First-principles data

1. CuInO2 in I-42d: PBEsol lowest ω_opt(Γ) (< 0 if imaginary) -53.42 cm⁻¹